Crystal  Symmetry  Functional  Main component Vzz of the EFG tensor at Sr [×10²¹ V/m²]  EFG asymmetry parameter η at the Sr site  Modulus of the strontium nuclear quadrupole coupling e²Qq/h [MHz]  Highest nuclear quadrupole resonance frequency of strontium [MHz]  Main component Vzz of the EFG tensor at Ga [×10²¹ V/m²]  EFG asymmetry parameter η at the Ga site
intermetallic SrIrGa  C2/m  DFT-r2SCAN  5.18  0.82  38.2  6.01  5.97  0.68